CoNiAl₃ [Imm2, orthorhombic] was studied in DFT-LDA, where its calculated Eg equals 0.00 eV.
The (010) surface of Na3SbCo2O6 [C2/m] (13.6 Å film) was studied in PBEsol+DMFT, where its maximum dynamically screened moment of a d shell in the paramagnetic state equals 2.883 Bohr magnetons and its maximum instantaneous local moment of a d shell equals 2.904 Bohr magnetons.
Mg₁₅Rh₃CuHg₂ [C2/m, monoclinic] was studied in DFT (PBEsol), where its average distance from Cu to its 12 nearest neighbors equals 3.002 Å and its average distance from Hg to its 12 nearest neighbors equals 3.070 Å.
Within r2SCAN meta-GGA, SnInO₄ [I4̄m2, tetragonal] is found to have a unit cell dimension a of 4.064 Å and a lattice parameter c of 10.46 Å.
Cd incorporated on the In sublattice (site 3 of 3) in In₃GaSe₄ [P1̄, triclinic] (site fraction 1/12) was studied in r²SCAN0 (remark: doubtful), where its calculated width of the largest electronic gap close to EF equals 0.681 eV, its calculated ε(lowest unoccupied) − ε(highest occupied) equals 0.000 eV, its total spin moment ms of the cell equals 0.500 Bohr magnetons and its largest single-site spin moment (m_max) equals 0.065 Bohr magnetons.
Within HSE03, a (112̄0)-oriented HfTaVC₂ surface [R3m, rhombohedral] (7.8-Å-thick slab) is found to have a calculated Eg of 0.00 eV.
Within WC, a (010) film of LaCo₂Zn₅ (ca. 7 Å thick, in the ordered crystal's own setting, outermost Zn sites occupied by Ag) (remark: doubtful) is found to have an electronic DOS in a window of about ±0.2 eV centered on the Fermi energy of 0.691 states/eV per atom.
a (001)-oriented Sr₂NF surface [Fd3̄m, cubic] (7.9-Å-thick slab) was studied in HSE06 hybrid DFT, where its calculated direct gap Eg,dir equals 1.584 eV.
SrPdAuSi₂ [I4̄m2, tetragonal] was studied in r2SCAN meta-GGA, where its mean atomic volume equals 19.1 Å3/atom.
Within PET-OMat-S (machine-learned potential), Ti incorporated on the vanadium sublattice in VMnCoSi [F4̄3m, cubic] (site fraction 1/8) is found to have a ΔE_sub of -0.77 eV.
a (100)-oriented TiFe₂Al₅ surface [I4/mmm, tetragonal] (9.8-Å-thick slab) was studied in r2SCAN meta-GGA, where its total magnetic moment per atom equals 0.64 μB per atom.
Ti₃Zn₃N [Fd3̄m, cubic] was studied in HSE12s, where its electronic DOS in a window of about ±0.4 eV centered on the Fermi energy equals 0.526 states/eV per atom.
A neutral Sn-on-Se antisite (next to 1 In and 5 Sn) in InSn₃Se₄ [P4/mmm, tetragonal] (32 atoms/cell) was studied in HSE06 hybrid DFT, where its electronic DOS in a window of about ±0.4 eV centered on the Fermi energy equals 0.234 states/eV per atom.
Within r2SCAN meta-GGA, Si incorporated on the Ge sublattice in A15 Cr₃Ge (site fraction 1/8) is found to have an electronic DOS in a window of about ±0.4 eV centered on the Fermi energy of 0.708 states/eV per atom.
Within r2SCAN meta-GGA, Cu₂MoO₅ [C2/m, monoclinic] (remark: doubtful) is found to have an electronic DOS in a window of about ±0.4 eV centered on the Fermi energy of 0.286 states/eV per atom and a near-EF spin polarization of 3.96 %.
A neutral missing As atom (site 1 of 2) in Ga₂PAs [Pmc2₁, orthorhombic] (32 atoms/cell) was studied in HSE06 hybrid DFT (remark: doubtful: a missing or small moment may come from starting with too little spin, or none), where its calculated ε(lowest unoccupied) − ε(highest occupied) equals 0.000 eV, its total spin moment ms of the cell equals 0.000 Bohr magnetons and its largest single-site spin moment (m_max) equals 0.000 Bohr magnetons.